DFT results

| crystal | symmetry | system | functional | remark | result |
|---|---|---|---|---|---|
| (001)-oriented ScSeS surface | C2/m, no. 12 | t_film = 10.1 Å | HSE | - | surface formation energy 0.30 J m⁻² |
| Pd2Si | P31m, no. 157 | Sn incorporated on the Si sublattice (Sn_Si) (site 2 of 2), 1 out of 9 | HSE | - | substitution energy E_sub 0.36 eV |
| (100)-oriented CoIr3 surface | Imm2, no. 44 | t_film = 8.1 Å | r²SCAN | doubtful | work function φ 4.84 eV |
| A15 AlV3 | - | Re incorporated on the Al sublattice (Re_Al), 1 out of 8 | HSE | doubtful: it includes the strain energy of another functional's geometry | substitution energy E_sub -1.15 eV |
| PtSn3S7Se | Cm, no. 8 | N incorporated on the S sublattice (N_S) (site 4 of 5), 1 out of 14 | DD-r2SCANH | - | theoretical largest spacing between adjacent energy levels near the Fermi level 1.849 eV; theoretical energy gap between occupied and unoccupied states 1.849 eV; net μ_spin per cell 1 μB; largest atomic spin magnetic moment 0.751 μB |
| AgCr3O8 | P-1, no. 2 | neutral Cr vacancy (V_Cr) (6-fold site), 36 atoms per supercell | r²SCAN | - | net μ_spin per cell 3 μB; largest atomic spin magnetic moment 2.108 μB |
| HfCoSi | Pnma | (001) surface, 14.0 Å film | HISS | - | theoretical Eg 0.00 eV |
| (11-20)-oriented Zn3BeSe4 surface | R3m, no. 160 | t_film = 3.9 Å | HSE | - | surface formation energy 0.25 J m⁻² |
| AuCoIr2La6 | R3, no. 146 | Ru incorporated on the Ir sublattice (Ru_Ir) (next to 1 Au and 6 La), 1 out of 6 | GGA-PBEsol | - | substitution energy E_sub 1.04 eV |
| ZrMgLi2Se3S | Pm, no. 6 | - | HSE | - | theoretical Eg 1.19 eV |
| Fr2Se | - | (110) thin film, ~15 Å thick, outermost Fr replaced by K | GGA-PBEsol | - | ionization potential 3.62 eV |
| Ge2SbTe4 | C2/m | (110) surface, 11.6 Å film | GGA-PBEsol | - | work function φ 4.61 eV |
| Ni5SnAs2 | - | (001) film, about 11 Å thick (on the ordered crystal's own axes), with Bi for the outermost As | r²SCAN | - | density of states N(E) averaged over approximately EF ± 0.2 eV 0.573 states/eV per atom |
| (101)-oriented AuPtCa4 surface | P4/mmm, no. 123 | t_film = 16.2 Å | vdW-DF-C09 | - | density of states N(E) averaged over approximately EF ± 0.2 eV 0.388 states/eV per atom |
| GaIn6Sb7 | P1, no. 1 | neutral In vacancy (V_In) (site 4 of 6), 28 atoms per supercell | HSE | - | theoretical energy gap between occupied and unoccupied states 0.000 eV |
| wurtzite GaAs | - | Hg incorporated on the Ga sublattice (Hg_Ga), 1 out of 18 | HSE | doubtful: it includes the strain energy of another functional's geometry | substitution energy E_sub 1.96 eV |
| Sn5S8Se2 | P-3m1, no. 164 | Ge incorporated on the Sn sublattice (Ge_Sn) (site 1 of 3), 1 out of 15 | rVV10 | - | substitution energy E_sub 0.85 eV |
| Ir2WMoZr2Hf2 | P-4m2, no. 115 | - | r²SCAN | - | density of states N(E) averaged over approximately EF ± 0.4 eV 0.775 states/eV per atom; enthalpy of mixing ΔH_mix from the F-43m end members HfZrMoIr and HfZrWIr 0.349 meV/atom |
| PtSbSe | P3m1, no. 156 | Mo incorporated on the Sb sublattice (Mo_Sb), 1 out of 9 | r²SCAN | - | density of states N(E) averaged over approximately EF ± 0.4 eV 0.369 states/eV per atom |
| Al3Ga5Se4S4 | P3m1, no. 156 | P incorporated on the S sublattice (P_S) (site 1 of 4), 1 out of 12 | rVV10 | - | substitution energy E_sub 1.79 eV |
| Cd5S3Se2 | C2, no. 5 | neutral Cd vacancy (V_Cd) (site 3 of 3), 30 atoms per supercell | r²SCAN | - | mean outward NN displacement Δr around the defect -0.074 Å; max. displacement of host atoms 0.114 Å |
| NbZrHf2N4 | P4/mmm, no. 123 | neutral Hf vacancy (V_Hf), 32 atoms per supercell | GGA-PBEsol | - | density of states N(E) averaged over approximately EF ± 0.4 eV 0.361 states/eV per atom |
| Sn2SrTe3 | C2/m, no. 12 | - | r²SCAN | - | theoretical Eg 0.83 eV |
| (010)-oriented ZnSiO3 surface | Pnc2, no. 30 | t_film = 7.2 Å | r2SCAN+D3(BJ)-ATM | - | ionization potential 6.96 eV |